Computed values

1. Mo2O3 (R-3c), +1% uniaxial strain along [11-20]: HSE calculated band gap 0.0 eV
2. Hf2GeS4Se2 (Cm), -1.5% uniaxial strain along [010]: B3LYP calculated Eg (direct) 1.618 eV
3. Ag2Al2SO3 (Pc): HSE calculated band gap 2.2 eV
4. Sr2Pd3In (R-3m), on the lattice of Ca2Pd3In: GGA-PBEsol (remark: without LO-TO splitting) ω_max(Γ) 248 1/cm
5. CdCN2 (R-3m): mBJ calculated band gap 4.0 eV
6. monoclinic AsGa3InN3 (Cm, no. 8), +3% (010) biaxial strain, out-of-plane dimension fixed: PET-OMat-S (machine-learned potential) softest optical mode frequency at q = 0 (negative if unstable) 77.54 1/cm
7. orthorhombic Ba2Bi2Cd (Cmc2_1, no. 36): HSE calculated Eg (direct) 0.442 eV, hole effective mass mh* harmonically averaged over directions 0.157 m0
8. SrVNiAs2 (I-4m2): PBEsol+SOC density of states within about 0.2 eV of the Fermi energy 0.497 states/eV per atom, largest local spin magnetic moment μ_spin 1.081 Bohr magnetons, maximum absolute local orbital moment 0.008 Bohr magnetons
9. rhombohedral ordered Sc0.5In0.5N (R3m, no. 160), uniaxial strain ∥ [0001]: +1.5%, transverse dimensions constant: GGA-PBEsol E_strain 2.126 meV per atom, uniaxial normal stress (compression negative) 3.393 GPa
10. rhombohedral GeMgS2 (R-3m, no. 166): PET-OMat-S (machine-learned potential) (remark: without LO-TO splitting) ω_max(Γ) 264 1/cm
11. rhombohedral ordered Sc0.4In0.4Ga0.2N (R-3m, no. 166): GGA-PBEsol static k value 43
12. rhombohedral Al4As4CdSe (R3m, no. 160): DFT-LDA hole effective mass mh* harmonically averaged over directions 0.246 m0
13. Heusler GdInPd2: HSE magnetic moment per atom 1.8 μ_B/atom
14. orthorhombic AgI5Na4 (Immm, no. 71): HSE (remark: without LO-TO splitting) ω_max(Γ) 160 1/cm
15. orthorhombic ordered CaCd0.5Zn0.5Se2 (Amm2, no. 38): HSE calculated Eg (direct) 2.587 eV
16. Ba2CN2BrCl (Cm): GGA-PBEsol average electron effective mass 0.45 m0